First-principles data

With r2SCAN with semicore states, we obtain for an O atom (bonded to 3 In at 2.04 to 2.07 Å) in amorphous phase of In-Ga-Zn-O with 2:2:1 cation stoichiometry (non-defective cell, melt-quench realization 6) (remark: such values missed their lab check; a learned potential made the glass) a ¹⁷O quadrupole coupling C_Q (eQV_zz/h) of 4.51 MHz.
With HSE06 on r2SCAN geometries, we obtain for an In atom (with a share of the trapped electrons; neighbours O at 2.15, 2.18, 2.21 and 2.29 Å; nearest metal In at 3.12 Å; 3.82 Å from the defect) at interstitial H (charge -1; as a hydroxyl; nearest metals In at 2.6 Å, In at 2.6 Å, In at 3.2 Å, Ga at 3.2 Å and In at 3.3 Å) in amorphous In-Ga oxide (In:Ga = 3:1) (remark: such values missed their lab check, which had only other elements; a learned potential made the glass; it may ionize in a larger cell; metals trap two of the electrons, and in HSE06 such forms are almost never as stable as charge +1) a ¹¹⁵In quadrupole coupling C_Q (eQV_zz/h) of 163 MHz and an asymmetry η_Q of the quadrupole coupling tensor of 0.68.
With scalar-relativistic CCSD(T), we obtain for an isolated system of one neutral copper atom and one neutral rhenium atom (vs. E_cm, classical scattering on the repulsive part of V(r), lowest state found) (remark: not checked against measurements; less sure, as one determinant describes the pair poorly) a momentum-transport cross section for collisions at 100 eV of 4.24 Å².
With transition-state theory on ωB97M-V//r2SCAN+rVV10, we obtain for the reaction OctSH → C8H17S* + H* (by S-H scission; OctSH = 1-octanethiol) on amorphous Al2O3 with 7.2 OH/nm² (at a gas pressure of 10 Pa, in a 2.22 nm² simulation cell) (remark: r2SCAN+rVV10 missed its lab check on sticking probabilities; one patch of a glass that a learned potential made; the slab has a lower form; with estimated vibrations) a log10(k/s⁻¹) from the adsorbed state at 250 °C of 4.7.
With ωB97M-V//r2SCAN+rVV10, we obtain for the reaction CH3* → CH2* + H* (decomposition of an adsorbed fragment; the group's H moves to a surface C atom that is two bonds from its site) at two neighbouring atoms of a step's edge (C-CH3 and bare C) on bilayer-stepped 4H-SiC(0001), otherwise H-saturated (in-plane supercell area 2.62 nm²) (remark: r2SCAN+rVV10 missed its lab check on barriers) an activation energy of 1.47 eV and an E_a,rev of 1.78 eV.
Calculations on [Sn(HO2)(OH)3(H2O)2] dissolved in water (octahedral, singlet, ligand bound by 1 O, protonated at O; ligand, in any protonation state: peroxide) with B3LYP-D4/C-PCM with no outer waters yield a harmonic wavenumber of the highest-frequency mode of 3801 cm-1.
Calculations on a surface O atom (bonded to 3 Ti; 0.9 Å below the surface's top heavy atom; one of 9 alike) of bare anatase TiO2(001) with r2SCAN+rVV10 (remark: the real surface's full reconstruction is left out) yield a shortest O–Ti bond of 1.94 Å and a length of the longest oxygen–titanium bond of 1.96 Å.
Calculations on a near-interface Ge dangling bond backed by three Ge, SiO2 on Ge(001) (0.7 Å into the Ge from interface 1, total charge 0, reaction: Ge• + H2 → Ge-H + H) with DFT-r2SCAN (remark: one path at one site in one model; not checked against measurements) yield an initial-state energy relative to the isolated neutral dangling bond and gas-phase H2 of -0.05 eV, an apparent reaction barrier measured from the isolated neutral dangling bond and gaseous H2 of 1.49 eV, an energy of the final state with respect to the neutral dangling bond plus free H2 of 1.45 eV and a reaction energy for infinitely separated reactants and products of 1.54 eV.
Calculations on the gas-phase EI fragmentation CF3O + e⁻ → [CF3]⁺ + O + 2e⁻ (parent molecule: trifluoromethoxy radical) with PBE0-D3(BJ)//ωB97X-D3(BJ) (remark: not checked against measurements) yield a thermochemical threshold at 0 K of 13.25 eV.
With HSE06 on r2SCAN+rVV10 geometries, we obtain for a slab model of the tetragonal Hf0.5Zr0.5O2 (001) surface (P42/nmc, free-standing, 6 cation layers) (indexed using lattice parameters 3.6, 3.6 and 5.2 Å, alternating planes of hafnium and zirconium, uptake of 2 HF per 26 Å² cell on each face) (remark: this method missed its lab check; it may have no barrier to the lower form; sensitive to the arrangement of H; only metastable; the k-mesh can miss a band edge) a mean bulk-based ionization potential (IP) of the top and bottom surfaces of 8.80 eV.
With DFT-r2SCAN, we obtain for an O atom (neighbours Ga at 1.81 Å (which has 4 O), Zn at 2.03 Å (4 O), In at 2.12 Å (4 O); 3.02 Å from the defect) at an O vacancy holding one H (charge +1; as H on metal; the missing O was bonded to 1 In and 2 Ga; nearest metals In at 2.0 Å, Ga at 2.7 Å, Ga at 2.9 Å, Zn at 3.2 Å and Zn at 3.3 Å) in a-InGaZnO4 (low density, 4.75 g/cc) (remark: such values missed their lab check; a learned potential made the glass; includes a lasting rearrangement of the glass) a ¹⁷O quadrupole coupling C_Q (eQV_zz/h) of 5.34 MHz and an asymmetry η_Q of the quadrupole coupling tensor of 0.32.
With LAK on r2SCAN geometries, we obtain for an H atom (neighbours Zn at 1.75 Å (which has 4 O), Ga at 1.80 Å (4 O), In at 2.40 Å (4 O); nearest O at 2.52 and 2.55 Å) at an O vacancy holding one H (charge 0; as H on metal; the missing O was bonded to 2 In, 1 Ga and 1 Zn; nearest metals Zn at 1.9 Å, In at 1.9 Å, Zn at 2.7 Å, In at 2.7 Å and In at 3.5 Å) in amorphous phase of In-Ga-Zn-O with 4:1:1 cation stoichiometry (remark: a learned potential made the glass; it may ionize in a larger cell; this form is never the stable one in HSE06) an integrated s spin density within the atom's PAW sphere of 0.008 electrons.
With r2SCAN on HSE06 geometries, we obtain for C on Si's site next to a vacancy of N in beta-Si3N4 [P63/m] (charge -2, spin 1/2, on the N site with 3 Si at a mean 1.74 Å, about C1 symmetry, nucleus: Si with 4 N at 1.73 to 1.76 Å, 2.9 Å from the atom with the most spin) a site spin magnetisation (Voronoi-cell integration) of 0.017 electrons.
Calculations on tetrakis(ethylmethylamido)hafnium adsorbed on a full inhibitor layer of (dimethylamino)trimethylsilane (bound by SiMe3(NMe2) + H* → SiC3H9* + C2H7N; 2.5 per nm²), less one molecule per cell, on amorphous HfO2 with 6.7 OH/nm² (in-plane cell area 1.19 nm²) with r2SCAN+rVV10 (remark: crowded by its periodic images; one patch of a glass that a learned potential made) yield a shortest H–Hf distance between the molecule and the surface (H in the molecule, Hf in the surface) of 3.14 Å, a precursor Hf height relative to the top of the undisturbed layer (highest heavy atom) of 0.4 Å and an adsorbate net charge from Bader analysis of 0.01 e.
Calculations on dissociative electron attachment to gas-phase CFI2 yielding CFI⁻ + I with r2SCAN-D4//ωB97X-D3(BJ) (remark: not checked against measurements) yield a thermochemical threshold at 0 K of -0.12 eV.
With HSE06 at r2SCAN's lattice, we obtain for the H-Hf pair (H_{i}–Hf_{Si}) in α-quartz SiO2 [P3221, no. 154] (q = +1, point group C1) (remark: further local modes may be missing) a length of the defect's H-O bond of 0.990 Å and a H···A distance (A = nearest acceptor faced by the defect H, here O) of 1.895 Å.
With DFT-r2SCAN, we obtain for Ru substituting for Ti in amorphous Ti42C17N41 (average over sites) (remark: not checked against measurements; a learned potential made the glass; sites were chosen for an easy hop of the host's atom) an energy gained on bringing a Ti vacancy from far away to a neighbouring site of 0.09 eV, a vacancy-mediated migration barrier into an adjacent Ti vacancy of 1.21 eV and an excess activation energy of vacancy-mediated hopping over Ti's own (hop barrier difference less vacancy binding) of -0.29 eV.
Calculations on Nb3Se4 [P63/m] (r2SCAN structure) with r2SCAN+SOC yield a v_F (Fermi-surface average) of 2.71 ×10⁵ m/s.
Calculations on the surface reaction SiOC(CH3)(CHC(CH3)(O))(ads) → acac(ads) + Si(ads) on Mo(110) (acac: acetylacetonate) with harmonic transition-state theory on optB88-vdW//rev-vdW-DF2 (remark: the same calculation in rev-vdW-DF2 missed its lab check on barriers; the saddle has no imaginary mode on a rigid slab) yield a log10(k_f/s⁻¹) at 200 °C of 13.0, a log10(k_f/s⁻¹) at 300 °C of 13.1, a log10(k_f/s⁻¹) at 400 °C of 13.1 and a log10 k_b (s⁻¹ per site, unit coverages) at 300 °C of 4.1.
With r2SCAN on HSE06 geometries, we obtain for the vacancy-B pair (V_{N}–B_{Si}) in Si2N2O [Cmc21, no. 36] (charge -1, spin 1/2, about C1 symmetry, nucleus: O with 2 Si at 1.61 to 1.65 Å, 4.71 Å from the atom with the most spin) (remark: this charge is never the stable one; in a test radical the isotropic part was over 25% off the all-electron value) an isotropic part of the ¹⁷O hyperfine tensor of -40.5 MHz and an anisotropic part b of the ¹⁷O hyperfine interaction (A∥ = a_iso + 2b) of -5.26 MHz.
With DFT-PBEsol, we obtain for the coincidence interface of Cu(111) with W(110) (matched at 10:8 surface cells, rotated by 5.3°, W strained by -0.3% and -2.3%) (remark: the same calculation in r2SCAN missed its lab check; an idealized interface) a work of adhesion (W_adh) of 4.01 J/m².
With rev-vdW-DF2, we obtain for acetylacetone in its enol form on bare Pt(111) (non-dissociative adsorption, θ = 0.94 nm⁻²) a shortest C-Pt bond length between adsorbate and surface of 2.15 Å.
Calculations on the reaction C5H7O2* + H* → Hacac at a full inhibitor layer of acetylacetone (enol) (bound by Hacac + OH* → C5H7O2* + H2O; 3.0 per nm²) on hydroxylated m-ZrO2(-111) surface (4.5 bridging OH/nm²) (in-plane cell area 1.33 nm²) with transition-state theory on optB88-vdW//r2SCAN+rVV10 (remark: r2SCAN+rVV10 missed its lab check on layers' densities and losses; a higher saddle may lie on the way; from a constrained structure, not a true saddle; the loss may only thin the layer; with estimated vibrations) yield a lg(r_net / s⁻¹) per site, competing pathways excluded, T = 150 °C of -18.6, a lg(r_net / s⁻¹) per site, competing pathways excluded, T = 250 °C of -12.5, a lg(r_net / s⁻¹) per site, competing pathways excluded, T = 350 °C of -8.3 and a lg(r_net / s⁻¹) per site, competing pathways excluded, T = 450 °C of -5.3.
Calculations on an O atom (neighbours Ga at 1.88 Å (which has 4 O), Ga at 1.90 Å (4 O), In at 2.13 Å (5 O); 2.63 Å from the defect) at interstitial H (charge -1; as H on metal; nearest metals In at 1.9 Å, Ga at 2.4 Å, In at 2.6 Å, Ga at 2.9 Å and In at 3.0 Å) in amorphous In-Ga oxide (In:Ga = 2:1) with LAK on r2SCAN geometries (remark: such values missed their lab check; a learned potential made the glass; usually not the lowest form at this charge) yield a ¹⁷O quadrupole coupling C_Q (eQV_zz/h) of -4.08 MHz and an asymmetry η_Q of the quadrupole coupling tensor of 0.43.
With HSE06 on r2SCAN geometries, we obtain for an O atom (bonded to 2 In and 1 Ga; 3.13 Å from the defect) at an O vacancy holding one H (charge +1; as H on metal; the missing O was bonded to 1 In and 3 Zn; nearest metals Zn at 2.0 Å, In at 2.1 Å, Zn at 2.4 Å, Zn at 2.5 Å and Zn at 3.4 Å) in amorphous phase of In-Ga-Zn-O with 3:1:2 cation stoichiometry (remark: such values missed their lab check; a learned potential made the glass) a ¹⁷O quadrupole coupling C_Q (eQV_zz/h) of 5.64 MHz.
Calculations on gaseous Zn(OtBu) (name: (tert-butoxo)zinc) with ωB97X-D3(BJ) yield a Zn–O distance of 1.825 Å.
Calculations on 1-hexene adsorbed on clean (110) surface of tungsten (in-plane cell area 1.13 nm²) with r2SCAN+rVV10 yield an E_ads of the molecule (negative = bound) of -2.50 eV.
With rev-vdW-DF2 on r2SCAN+rVV10 geometries, we obtain for the reaction Si-CH3 + HF → Si-F + CH4 of one molecule with one Si-CH3 bond in low-k organosilicate glass (SiCOH) with a 1:1 CH3:Si ratio (Si22C22O33H66 supercell) (one bond chosen for a low TS, 1.86 Å long, coordination 2 O + 2 C at the attacked Si and 3 H + 1 Si at the leaving C, angles to the bond at that C 110°, 111°, 112°) (remark: the same calculation in r2SCAN+rVV10 missed its lab check on reaction energies; the glass is a bond-switching model) a reaction energy ΔE (from the isolated molecule and bare glass, byproduct released as gas, negative if favorable) of -1.55 eV.
With PBE0-D3(BJ)/SMD//B3LYP-D4, we obtain for the transformation of SiF3(CH(SiH3)2) into SiF4 and SiH3(CH2SiH3) by reaction with HF under aqueous conditions (solutes in molecular (undissociated) form, 1 M in pure water, implicit solvation only) (remark: checked against only a few measurements; the continuum hydrates HF too weakly) a ΔG of reaction (25 °C) of -88.4 kJ mol⁻¹.
Calculations on the reaction RhH(PF3)3(g) + e⁻ → RhH(PF3)2⁻(g) + PF3(g) with B2GP-PLYP-D3(BJ)//ωB97X-D3(BJ) (remark: not checked against measurements) yield a thermochemical threshold at 0 K of 0.05 eV.
Calculations on AlN, layered hexagonal, buckling suppressed by constraint, Cr dopant on 33.3% of cation sites (zero pressure, one Al32Cr16N48 SQS) with r2SCAN+rVV10 (remark: an electronic state is unsure) yield a mean net Bader charge of Al of 2.52 e, a mean net Bader charge of Cr of 1.58 e and a mean net Bader charge of N of -2.21 e.
With PBEsol with a finer k-mesh on r2SCAN+rVV10 geometries, we obtain for (111)-oriented polar orthorhombic Hf0.5Zr0.5O2 (space group Pca2_1) between short-circuited (0001)-oriented ruthenium electrodes (6 cation planes thick, ordered alloy, at -1% biaxial strain, hcp Ru strained to fit the film, abrupt single-domain model, polarization counted from cubic fluorite) (remark: the same calculation in HSE06 missed its lab check) a conduction-band offset from the electrode Fermi level (P away from the interface) of 1.55 eV, an electron SBH at the interface on the head side of the polarization vector of 1.75 eV, a p-type Schottky barrier with polarisation pointing away from the interface of 2.49 eV and a depth of the valence-band maximum below the electrode Fermi level (P toward the interface) of 2.29 eV.